DFT results

Calculations on S at the O position in monoclinic hafnia (P21/c, no. 14) (charge +3, spin 1/2, on the O site with 3 Hf at a mean 2.08 Å, about C1 symmetry, nucleus: Hf with 6 O at 2.01 to 2.29 Å and 1 S at 2.49 Å, 2.49 Å from the atom with the most spin) with r2SCAN on HSE06 geometries (remark: this charge is never the stable one; the isotropic part lacks core polarization) yield an isotropic hyperfine coupling constant of ¹⁷⁷Hf of -11.1 MHz and an axial part (A∥ − A_iso)/2 of the ¹⁷⁷Hf hyperfine tensor of -0.93 MHz.